Computed values

| formula | space group | case | functional | remark | result |
|---|---|---|---|---|---|
| the gas-phase reaction SiCl(CH3)3 + SiH3OSiOSiH3 → Si(CH3)3(SiCl(OSiH3)2) | - | second reactant: a molecular model of a twofold Si, which is a silylene; surface modeled: silica | ωB97X-D3(BJ) | - | product Si-Cl distance for the bond that was broken 3.60 Å; Mayer bond index for the cleaved Si-Cl bond in the product 0.00; Si-Si distance (new bond in the product) 2.32 Å; Si-Si Mayer bond order (new bond in the product) 0.89; Si-Cl distance in the product (new bond) 2.08 Å; Mayer bond order (MBO) of the newly formed Si–Cl bond in the product 1.07 |
| a free-standing (001) film of 8 cation layers cut from polar orthorhombic (Pca21) HfO2 | - | polar axis c, bare, faces named by its polarization as cut | r2SCAN+rVV10 | this method missed its lab check; the film left that phase as it relaxed, and what it became depends on the search | relative change in interlayer spacing from the bulk value for cation layers 1 and 2 (layer 1 at the positive face of the polarisation) 4.5 %; relative change in interlayer spacing from the bulk value for cation layers 2 and 3 (layer 1 at the positive face of the polarisation) 3.8 %; relative change in interlayer spacing from the bulk value for cation layers 3 and 4 (layer 1 at the positive face of the polarisation) 3.3 %; relative change in interlayer spacing from the bulk value for cation layers 4 and 5 (layer 1 at the positive face of the polarisation) 3.1 %; relative change in interlayer spacing from the bulk value for cation layers 5 and 6 (layer 1 at the positive face of the polarisation) 3.3 %; relative change in interlayer spacing from the bulk value for cation layers 6 and 7 (layer 1 at the positive face of the polarisation) 3.8 % |
| the reaction CH2C(O)CHCC(C)CC* → CHC(O)CHCC(C)CC* + H* on Ru(10-11) | - | - | RPBE//rev-vdW-DF2 | not checked against measurements | ΔEr (each adsorbed species calculated separately) -0.04 eV |
| interstitial B at the metastable form of the coincidence interface of Al-terminated θ-CuAl2(001) with Ta-terminated WC-type TaN(0001) | - | 1 solute per 1.08 nm², 3:15 surface unit cell match, twist angle 15°, TaN strain 0.1% and -3.7% | DFT (PBEsol) | the same calculation in r2SCAN missed its lab check; an idealized interface, with no sites tried inside the TaN; the clean interface may be only metastable; the fracture surfaces are metastable; the conductor would break within itself first | Δ(2γ_int) per solute atom in the Rice-Wang model, solute on the CuAl2 fracture surface (negative = embrittling) 0.65 eV |
| cubic germanium | Fd-3m | slip by 1/2[1-10] on the (111) plane, shuffle-type slip, interplanar direction compressed by 3%, energy counted with the work against the fixed normal stress | LDA on r2SCAN geometries | not checked against measurements | γus (normal relaxation only) 1266 mJ/m² |
| a-In–Ga–Zn–O with cation ratio In:Ga:Zn = 10:1:1 | - | O atom (bonded to 4 In at 2.11 to 2.39 Å), quenched sample no. 1, free of defects | DFT (r2SCAN) | such values missed their lab check; a learned potential made the glass | ¹⁷O QCC (C_Q) 3.31 MHz; quadrupolar asymmetry parameter ηQ 0.31 |
| O vacancy holding two H in amorphous In-Ga-Zn oxide (In:Ga:Zn = 5:1:6) | - | mean of the values at the individual sites | DD-PBE0 | a learned potential made the glass; not checked against measurements | minimum one-step diffusion barrier for H hopping between metal neighbors in the 0 charge state 0.70 eV |
| CH3NH* → CH3* + NH* step on the Si-terminated ZrSi2(021) slab (bulk axes ordered c < a < b) | - | - | rev-vdW-DF2 | this method missed its lab check | forward activation barrier from the adsorbed reactant 2.24 eV |
| hydrolysis of the Ga–P bond in the GaP cluster model GaCl2(H2O)-PH2 by H2O in aqueous solution | - | +3 explicit H2O, pure H2O, hydrolysis | LC-ωPBE-D3(BJ)/SMD//B3LYP-D4 | this method missed its lab check; in ωB97M-V/SMD it lies below a neighboring minimum, so is no barrier from that side; includes the metal's uptake of water; the metal may hold too few waters | G_rel(TS2) at 25 °C (Ga–P bond rupture, isolated reactants = 0) 8.8 kJ mol⁻¹ |
| the reaction MoO(OH)Cl* → Mo(OH)Cl* + O* on Mo/N-terminated β-Mo2N(001) | - | - | harmonic transition-state theory on r2SCAN+rVV10//rev-vdW-DF2 | the same calculation in rev-vdW-DF2 missed its lab check on barriers | log10 of the rate constant of the forward reaction in s⁻¹ at 200 °C -1.5; log10 of the rate constant of the forward reaction in s⁻¹ at 300 °C 0.9; log10 of the rate constant of the forward reaction in s⁻¹ at 400 °C 2.7; log10 kb (s⁻¹ per site, unit coverages) at 300 °C 8.3 |
| amorphous InGaZnO4 | - | Zn atom (neighbours O at 1.92, 2.00 and 2.01 Å; H at 1.75 Å; nearest metal In at 2.96 Å; 1.75 Å from the defect) at interstitial H (charge -1; as H on metal; nearest metals Zn at 1.7 Å, In at 2.1 Å, Zn at 2.9 Å, Ga at 3.0 Å and In at 3.2 Å) | HSE06 ΔSCF on r2SCAN geometries | not checked against measurements; a learned potential made the glass; usually not the lowest form at this charge; includes a lasting rearrangement of the glass; without the cell's charged background, about 0.2 eV higher per unit of positive charge | ΔEB(Zn 2p) with respect to the pristine-film Zn average 0.16 eV |
| the asymmetric 48.9° grain boundary (1 -4 0)/(-10 -2 7) (Σ51) in fcc Cu | - | - | DFT (r2SCAN) | - | largest interstitial void radius (void center to nearest nucleus) 1.96 Å |
| ZrGe2 | Cmcm | r2SCAN structure, axes c < a < b | hybrid DFT (HSE06) | - | ρ₀λ product along a (constant mean free path approximation) 20.9 ×10⁻¹⁶ Ω m²; (ρ₀λ)_b, constant mean free path 59.0 ×10⁻¹⁶ Ω m²; (ρ₀λ)_c, constant mean free path 18.7 ×10⁻¹⁶ Ω m²; resistivity times electron mean free path (same λ for all states, from the directional mean of the conductivity) 25.4 ×10⁻¹⁶ Ω m² |
| reaction Al(CH3)2(Cp)* → Al(CH3)(Cp)* + CH3* on Al/Sc-terminated Al3Sc(111) | - | - | harmonic transition-state theory on optB88-vdW//rev-vdW-DF2 | the same calculation in rev-vdW-DF2 missed its lab check on barriers | log10 of the rate constant of the forward reaction in s⁻¹ at 200 °C 7.5; log10 of the rate constant of the forward reaction in s⁻¹ at 300 °C 8.3; log10 of the rate constant of the forward reaction in s⁻¹ at 400 °C 8.9; log10 kb (s⁻¹ per site, unit coverages) at 300 °C 8.2; log10 γ at 300 °C, γ = reaction probability per gas-surface collision 0.0 |
| the aqueous equilibrium [Ru(C2H3N3)(H2O)5]³⁺ ⇌ [Ru(C2H3N3)(OH)(H2O)4]²⁺ + H⁺ | - | ligand, in any protonation state: 1,2,4-triazole | ωB97M-V/C-PCM//B3LYP-D4 with no outer waters and a literature proton hydration energy | the same calculation in ωB97M-V/SMD missed its lab check | dissociation constant (pKa, 25 °C) -12.9 |
| Ni2Al3 | P-3m1 | off-center F on Al's site, the 2d Al site | PBEsol + defect scattering theory | not checked against measurements | orientationally averaged specific residual resistivity (dilute limit) 25.9 μΩ cm per at.% |
| gas-phase ion-pair formation e⁻ + Ta(NEt)Cl3 → TaCl3⁻ + NEt⁺ (rearranged) + e⁻ | - | - | ωB97M-V//ωB97X-D3(BJ) | not checked against measurements; a ground state's spin is unsure | Eth (thermochemical, 0 K) 11.55 eV |
| step in which adsorbed CH3NC(CH3)NC and adsorbed O react to give adsorbed CH2NC(CH3)NC and adsorbed OH on Ni(111) | - | - | r2SCAN+rVV10//rev-vdW-DF2 | the same calculation in rev-vdW-DF2 missed its lab check | ETS − EIS, with the reactants adsorbed separately as the initial state 1.11 eV |
| amorphous SiO2 film surface with an areal OH density of 4.1/nm² | - | reaction O-[C3H9Si]* + MoO2Cl2 → O-MoO2Cl* + [C3H9Si]Cl at a full inhibitor layer of (dimethylamino)trimethylsilane (bound by SiMe3(NMe2) + H* → SiC3H9* + C2H7N; 2.8 per nm²), less one molecule per cell,, cell footprint 1.45 nm², gas pressure set to 10 Pa | transition-state theory on HSE06-D3(BJ)//r2SCAN+rVV10 | not checked against measurements; one patch of a glass that a learned potential made; the slab has a lower form; with estimated vibrations | decadic logarithm of the rate coefficient in s⁻¹ for reaction out of the adsorbed state at 400 °C 1.3 |
| NaCl-type Al0.67Sc0.33N with Gd substituting 4.17% of the cations | - | no applied stress, one SQS realization with cell contents Al30Sc16Gd2N48 | DFT (r2SCAN) | the same calculation in HSE06 missed its lab check; 4f levels left out | calculated energy band gap (counting any defect levels) 1.4 eV |
| gas-phase dissociative electron attachment e⁻ + Zn(OtBu)2 → Zn(OtBu) + OtBu⁻ | - | - | B2GP-PLYP-D3(BJ)//ωB97X-D3(BJ) | not checked against measurements | Eth (thermochemical, 0 K) 1.94 eV |
| porous organosilicate glass (SiCOH) with a CH3:Si ratio of 2:3 (Si27C18O45H54 model) | - | one H2O molecule, single-cell bottleneck, center-to-nearest-atom distance 1.65 Å in the pristine glass, closest gas–glass approach 2.36 Å between H and H | r2SCAN+rVV10 | the glass is a bond-switching model; a lower path may be missing | jump length across the barrier 3.5 Å; largest net host-atom displacement for the hop across the barrier 0.6 Å; activation energy for that single hop out of the shallower well (coarser computational settings) 0.07 eV; Em of that single hop from its lower-energy site (coarser settings) 0.12 eV |
| c-indium oxide | - | Ca substitutional on In (CaIn), charge +1, spin 1, on the In site with 6 O at a mean 2.18 Å, about Ci symmetry, nucleus: In with 6 O at 2.14 to 2.20 Å, 2.15 Å from the atom with the most spin, mean of 2 alike | PBEsol on HSE06 geometries | a lower, rearranged state exists | NQCC of ¹¹⁵In -83.0 MHz; Voronoi atomic spin population ρ -0.006 electrons |
| the gas-phase dissociative electron attachment e⁻ + CF3O → CF3 + O⁻ | - | parent molecule: trifluoromethoxy radical | CCSD(T)//ωB97X-D3(BJ) | not checked against measurements | Eth (thermochemical, 0 K) 2.76 eV |
| aqueous conversion of [Zn(CH4N2S)(H2O)5]²⁺ (octahedral, singlet, ligand bound by 1 S) to [Zn(CH4N2S)(H2O)3]²⁺ (tetrahedral, singlet, ligand bound by 1 S) | - | balanced by liquid water; ligand, in any protonation state: thiourea | r2SCAN-D4/SMD//B3LYP-D4 with no outer waters | not checked against measurements | standard Gibbs energy change at 25 °C 15.8 kJ mol⁻¹ |
| Al surface vacancy on CsCl-structured RhAl(111) with Al termination | - | unreconstructed surface, lowest-energy termination | r2SCAN + transition-state theory with r2SCAN vibrations | this method missed its lab check on pure metals' adatoms; this ideal face wouldn't be stable in equilibrium | log10[D_defect (cm²/s)] at T = 300 °C -13.9; log10 of the surface-layer thickness–diffusivity product for mass transport (δD, cm^3 s^-1), 100 °C, at exact stoichiometry -36.9; log10 of the surface-layer thickness–diffusivity product for mass transport (δD, cm^3 s^-1), 300 °C, at exact stoichiometry -27.3; log10 of the surface-layer thickness–diffusivity product for mass transport (δD, cm^3 s^-1), 400 °C, at exact stoichiometry -24.6 |
| gas-phase dissociation InH(OMe) → In(OMe) + H | - | - | r2SCAN-D4//ωB97X-D3(BJ) | not checked against measurements | bond dissociation energy (BDE) at 0 K 1.01 eV |
| free pair of neutral aluminum and chlorine atoms | - | lowest electronic state found, relative to the separated-atom limit | scalar-relativistic Hartree-Fock | not checked against measurements | interaction energy at a separation of 1.5 Å 4.143 eV; interaction energy at a separation of 1.6 Å 0.774 eV; interaction energy at a separation of 1.8 Å -2.680 eV |
| solid Ga(C3H9As)Cl3 (C3H9As has SMILES C[As](C)C) | - | molecular crystal, space group P21/m, 2 formula units per primitive cell | r2SCAN+rVV10//rev-vdW-DF2 | the same calculation in rev-vdW-DF2 missed its lab check on differences between like compounds | magnitude of the static lattice energy (vibrations neglected) 120.8 kJ mol⁻¹; subl. enthalpy (298 K) 115.4 kJ mol⁻¹ |
| perovskite CaTiO3:N,F (1 N_O + 1 F_O per 8 f.u.) | - | most stable configuration found, fully relaxed cell, P1 symmetry | r2SCAN+rVV10 | not checked against measurements | VBM O fraction 0.49; VBM N fraction 0.38; VBM Ti fraction 0.08; Ti contribution to the conduction band minimum 0.93; O contribution to the conduction band minimum 0.05 |
| β-ZrF4(100) | - | ligand transfer F* + SiCl4 → Cl* + SiFCl3, which hands Cl to a top Zr atom (originally bonded to 6 F), 1.54 nm² cell | RPBE//r2SCAN+rVV10 | r2SCAN+rVV10 missed its lab check on barriers | energy barrier from the adsorbed state 1.17 eV; transition-state energy relative to the separated reactants 1.84 eV; reverse reaction barrier with the products still adsorbed 1.14 eV; overall activation energy with desorption included, taken as the largest climb from any state to a later one 1.84 eV |
| formation of C3H5⁻ (allyl anion) and neutral Rh by DEA to gaseous Rh(allyl) | - | - | CCSD(T)//ωB97X-D3(BJ) | not checked against measurements; some of this molecule's thresholds have a large triples correction; a ground state's spin is unsure; an atom's spin-orbit lowering may be too small | Eth (thermochemical, 0 K) 2.79 eV |